Computed values

## orthorhombic Ca6In5Ge [Cmmm]
r2SCAN results
ε1 at 633 nm: -10
ε2 at 633 nm: 12